DFT results

PBE gives SmAuGe [P63mc] (remark: 4f levels left out) a theoretical band gap of 0.00 eV.